Computed values

ZnScY3 in #63 by r2SCAN -> average QTAIM charge of Sc 0.07 e, average QTAIM charge of Zn -1.68 e
OsPbBaO6 in #149 by r2SCAN -> in-plane (ab) electron effective mass 2.4 m_0, me* along c 4.0 m_0
Au5Ir2La4 in #10 by r2SCAN -> Fermi-level density of states 0.47 per eV per atom
C20H28Cu3N4O16 in #2 by r²SCAN+rVV10 -> calculated energy gap 1.4 eV
RhLaP in #194 by r2SCAN -> bulk elastic modulus 120 GPa
Au3Yb in #59 by r2SCAN -> occupation n_5d per Yb atom 2.2, normalized first moment of the occupied Yb 5d projected density of states about EF -3.67 eV, occupation n_4f per Yb atom 13.6, normalized first moment of the occupied Yb 4f projected density of states about EF -0.61 eV, occupation n_5d per Au atom 9.7, normalized first moment of the occupied Au 5d projected density of states about EF -4.49 eV
Sn4CuV in #124 by r2SCAN -> shortest Cu–Cu bond length 2.72 Å, shortest V–V bond length 2.72 Å, shortest V–Sn bond length 2.85 Å
Sc4C2TeS in P-6m2 by r2SCAN -> average QTAIM charge of Sc 1.73 e, average QTAIM charge of C -2.20 e, average QTAIM charge of Te -1.09 e, average QTAIM charge of S -1.41 e